Computed values

When an O atom (bonded to 2 In and 2 Zn; 2.57 Å from the defect) at an O vacancy holding one H (charge -1; as H on metal; the missing O was bonded to 2 In, 1 Ga and 1 Zn; nearest metals Zn at 1.8 Å, In at 1.8 Å, Ga at 1.9 Å, In at 2.7 Å and Ga at 3.3 Å) in amorphous InGaZnO₄ cooled from the melt at 270 K/ps is calculated with LAK on r²SCAN geometries (remark: such values missed their lab check; a learned potential made the glass; it may ionize in a larger cell; metals trap two of the electrons, and in HSE06 such forms are almost never as stable as charge +1; includes a lasting rearrangement of the glass), the C_Q(¹⁷O) is 4.43 MHz.